DFT results

| Compound | Symmetry | System | Method | Result |
|---|---|---|---|---|
| AuBaSb | P6_3/mmc, #194 | - | r2SCAN meta-GGA | shear modulus μ 30 GPa; Young modulus 74 GPa |
| BaCdS2 | Pnma | - | r²SCAN+rVV10 | magnetic moment per atom 0.00 μB/atom |
| ZnCs4Se3 (110) surface | P2_13, #198 | - | r²SCAN+rVV10 | IP 3.03 eV |
| CsBa7Ir12O38 | R3, #146 | - | r2SCAN meta-GGA | magnetic moment per atom 0.00 μB/atom |
| Bi2Ba3O8 | R-3m, #166 | - | DFT (PBEsol) | atomic volume 18.2 Å3/atom |
| Al2TiSi | P4_2/mmc, #131 | - | r2SCAN meta-GGA | shear modulus μ 103 GPa; Young modulus 243 GPa |
| ZnCo4Mg3Ge3Sb | P4/nmm, #129 | - | r2SCAN meta-GGA | formation energy per atom -0.16 eV/atom |
| Zr2InCS2 (0001) surface | P-3m1, #164 | slab: large | RPBE | Ead of H using RPBE 0.90 eV |
| Sn4Ca12NaSbTe18 | P4mm, #99 | neutral V_Ca | r2SCAN meta-GGA | change in total supercell magnetisation on introducing a vacancy 0.00 μ_B |
| Zn12La2Ba2Na | I4/mmm, #139 | - | r²SCAN+rVV10 | ρ 5.65 g/cm³; formation energy with respect to competing phases 12 meV/atom; cohesive energy Ec 2.30 eV/atom; Fermi-level density of states 0.58 per eV per atom |
| Zr3Ta2Zn3C | P63/mcm | (11-21) surface | DFT (PBEsol) | surface energy σ 2.27 J/m² |
| SnSr3O | R-3m, #166 | - | r²SCAN+rVV10 | formation energy per atom -1.72 eV/atom |
| CuLa2LiO2Te2 | P-4m2, #115 | Ca_La | the study of a defect (r²SCAN, against HSE06's band edges) | defect formation enthalpy at mid-gap EF under the growth conditions most favourable to the defect -0.64 eV |
| Pd4Zn3Si | P4/mmm | (112) surface, slab: large | r2SCAN meta-GGA | E_ads(C) from r2SCAN 3.33 eV; CH3 adsorption energy (r2SCAN) 0.65 eV; atomic carbon adsorption energy minus CH3 adsorption energy from the r²SCAN meta-GGA 2.68 eV |
| AgPH2S | P4_1, #76 | - | r2SCAN meta-GGA | atomic volume 18.6 Å3/atom |
| CuGeSbTe (0001) surface | P3m1, #156 | - | r²SCAN+rVV10 | surface energy σ 0.46 J/m² |